rev-vdW-DF2//r²SCAN+rVV10 run on SiO2(101) (α-cristobalite, 4.9 Si-H/nm²), reaction MoOCl4 → MoOCl4* (with its Mo=O added across a bond of the surface's Si, which opens), 1.63 nm² of surface per supercell (remark: not checked against measurements) finished: reaction energy from the separated reactants to the adsorbed products = 0.59 eV
rev-vdW-DF2//r²SCAN+rVV10 run on amorphous Si3N4, surface groups: 4.3 NH2/nm² + 4.3 NH/nm², reaction nPrCOOH → C4H7O2* + H* (by O-H scission, opening one of the surface's Si-N bonds; nPrCOOH = butanoic acid), 1.16 nm² of surface per supercell (remark: not checked against measurements; its edge-sharing tetrahedra may be unusually reactive; one patch of a glass that a learned potential made; the slab has a lower form) finished: reaction energy from the separated reactants to the adsorbed products = -1.04 eV
ωB97M-V//r²SCAN+rVV10 run on amorphous HfO2 with 6.7 OH/nm², reaction [C4H9S]* + Hf(OtBu)4 → OtBu* + [C4H9S]Hf(OtBu)3 (Hf(OtBu)4 = tetrakis(tert-butoxo)hafnium) at a full inhibitor layer of butanethiol (bound by BuSH + OH* → C4H9S* + H2O; 3.3 per nm²), less one molecule per cell,, 1.19 nm² of surface per supercell (remark: not checked against measurements; in the adsorbed product the ligand only bridges to the surface; one patch of a glass that a learned potential made) finished: reaction energy from the separated reactants to the adsorbed products = -0.42 eV
r²SCAN+rVV10//rev-vdW-DF2 run on reaction MoCp(CO)* → Mo(CO)* + (Cp)* on Mo(111) (remark: this method puts whole depositions too far uphill) finished: surface reaction energy ΔE, each adsorbate in its own cell = 0.22 eV
rev-vdW-DF2//r²SCAN+rVV10 run on otherwise H-passivated Si(001)-2×1 surface, reaction Cl* + H* → HCl(g) (recombinative desorption) at neighbouring atoms of two dimers in one row (Si-Cl and Ge-H), slab model with a 2.36 nm² lateral cell (remark: not checked against measurements) finished: ΔE to the non-interacting products (reaction energy) = 2.74 eV, reaction energy ΔE before by-product desorption, products adsorbed = 2.33 eV, desorption energy of the gaseous product = 0.41 eV
r²SCAN on r²SCAN+rVV10 geometries run on vitreous Na2Si2O5, reaction Si-O + H2O → Si-OH + H-O of one molecule with one Si-O bond, one site selected for a low-lying product, d(Si–O) = 1.67 Å, attacked Si with 4 O neighbors, leaving O with 2 Si and 1 Na, ∠ at O = 92° and 150° from this bond (remark: the same calculation in r2SCAN+rVV10 missed its lab check on reaction energies; a learned potential made the glass; other bonds change too; the search is unsure in glasses with a metal) finished: reaction energy relative to the gas-phase molecule and the pristine glass (negative = exothermic) = -1.24 eV
RPBE//rev-vdW-DF2 run on the reaction MoO(OH)Cl2* + H* → MoOCl2* + H2O* on Si-terminated hexagonal MoSi2(10-11) (remark: this method puts whole depositions too far uphill) finished: surface reaction energy ΔE, each adsorbate in its own cell = 0.14 eV
RPBE//r²SCAN+rVV10 run on clean (111) surface of copper, reaction BuNH2 → C4H10N* + H* (by C-H scission; BuNH2 = butylamine), 0.88 nm² of surface per supercell (remark: not checked against measurements; the product is barely a minimum) finished: reaction energy from the separated reactants to the adsorbed products = 1.29 eV
optB88-vdW//rev-vdW-DF2 run on dissociation of adsorbed Mo(NH3)F4 into adsorbed Mo(NH2)F4 and H on Mo/N-terminated β-Mo2N(001) (remark: this method puts whole depositions too far uphill) finished: surface reaction energy ΔE, each adsorbate in its own cell = -0.38 eV
optB88-vdW//r²SCAN+rVV10 run on clean (0001) surface of ruthenium, reaction Hf(NMe2)4 → C8H23HfN4* + H* (by C-H scission; Hf(NMe2)4 = tetrakis(dimethylamido)hafnium) at a full inhibitor layer of ethanol (bound by EtOH → C2H5O* + ½ H2; 5.7 per nm²), less one molecule per cell,, 1.57 nm² of surface per supercell (remark: not checked against measurements; the inhibitors move aside, over an unknown barrier) finished: reaction energy from the separated reactants to the adsorbed products = -0.43 eV
rev-vdW-DF2 run on CH3CH2CHC* → CH3CHCHC* + H* on the Al-terminated Al3Ti(110) surface (remark: not checked against measurements) finished: surface reaction energy ΔE, each adsorbate in its own cell = 0.28 eV
rev-vdW-DF2 run on reaction iPr-dad* → CH3CH(CH3)NCHCHNC(CH3)CH3* + H* on Al/Ni-terminated NiAl(110), iPr-dad: 1,4-diisopropyl-1,4-diazabutadiene (remark: not checked against measurements) finished: surface reaction energy ΔE, each adsorbate in its own cell = 0.15 eV
optB88-vdW//rev-vdW-DF2 run on formation of CHNH* and H* from adsorbed CHNH2 on (010)-oriented ScSi with Sc/Si surface termination (Miller indices for c < a < b) (remark: not checked against measurements) finished: surface reaction energy ΔE, each adsorbate in its own cell = -0.81 eV
r²SCAN+rVV10 run on amorphous Ta2O5 with 4.7 OH/nm², reaction O-H* + Ru(EtCp)2 → O-Ru(EtCp)* + EtCpH (Ru(EtCp)2 = bis(ethylcyclopentadienyl)ruthenium) at a full inhibitor layer of ethanol (bound by EtOH + OH* → C2H5O* + H2O; 4.7 per nm²), less one molecule per cell,, 1.27 nm² of surface per supercell (remark: not checked against measurements; one patch of a glass that a learned potential made; the slab has a lower form) finished: reaction energy from the separated reactants to the adsorbed products = 0.53 eV, reaction energy between isolated reactants and isolated products = 1.24 eV
optB88-vdW//rev-vdW-DF2 run on CH3NH* → CH3N* + H* on Co/Si-terminated CoSi2(110) (remark: not checked against measurements) finished: surface reaction energy ΔE, each adsorbate in its own cell = 0.07 eV
HSE06-D3(BJ)//r²SCAN+rVV10 run on Si(100)-(2×1) with one OH and one H per dimer, all OH on the same side of the dimer row, reaction O-H* + O-HfCl3* → (O)2HfCl2* + HCl (later ligand exchange; following O-H* + HfCl4 → O-HfCl3* + HCl; the grafted Hf is bonded to one O and one OH of the surface), slab model with a 1.18 nm² lateral cell (remark: not checked against measurements) finished: ΔE to the non-interacting products (reaction energy) = 0.81 eV, reaction energy ΔE before by-product desorption, products adsorbed = 0.34 eV, desorption energy of the gaseous product = 0.47 eV